HSE06 predicts that SrCaPb2O6 (#26) (lattice parameters set to SrCaTi2O6 values) has a theoretical band gap E_g of 2.77 eV.